## Sr5Rh2Pd2Ge4H5F (space group #119)
r2SCAN results
calculated density: 5.62 g/cc
E_hull (compound itself excluded from the hull): 40 meV atom⁻¹
crystal binding energy relative to isolated atoms: 3.93 eV atom⁻¹
total density of states (TDOS) at EF: 0.28 per eV per atom

## PdPtBe4B4 (space group #47)
r2SCAN results
calculated density: 7.24 g/cc
E_hull (compound itself excluded from the hull): 210 meV atom⁻¹
crystal binding energy relative to isolated atoms: 5.12 eV atom⁻¹
total density of states (TDOS) at EF: 0.14 per eV per atom

## Ba3Se4 (space group #12)
r2SCAN+rVV10 results
calculated density: 4.86 g/cc
E_hull (compound itself excluded from the hull): 87 meV atom⁻¹
crystal binding energy relative to isolated atoms: 4.48 eV atom⁻¹

## Pd3SnO8 (space group #10)
r2SCAN results
calculated density: 6.42 g/cc
E_hull (compound itself excluded from the hull): 49 meV atom⁻¹
crystal binding energy relative to isolated atoms: 3.95 eV atom⁻¹

## Ni2Be (space group #140)
r2SCAN results
calculated density: 7.55 g/cc
E_hull (compound itself excluded from the hull): 88 meV atom⁻¹
crystal binding energy relative to isolated atoms: 4.59 eV atom⁻¹
total density of states (TDOS) at EF: 0.64 per eV per atom

## AgTe5 (space group Cmcm)
r2SCAN+rVV10 results
calculated density: 7.00 g/cc
E_hull (compound itself excluded from the hull): 21 meV atom⁻¹
crystal binding energy relative to isolated atoms: 2.59 eV atom⁻¹
total density of states (TDOS) at EF: 0.53 per eV per atom

## Ba5Nb2O9 (space group #139)
r2SCAN results
calculated density: 6.28 g/cc
E_hull (compound itself excluded from the hull): 12 meV atom⁻¹
crystal binding energy relative to isolated atoms: 6.02 eV atom⁻¹
total density of states (TDOS) at EF: 0.18 per eV per atom

## Heusler LuNi2Sn (space group Fm-3m)
r2SCAN results
calculated density: 10.67 g/cc
E_hull (compound itself excluded from the hull): 46 meV atom⁻¹
crystal binding energy relative to isolated atoms: 4.66 eV atom⁻¹
total density of states (TDOS) at EF: 0.59 per eV per atom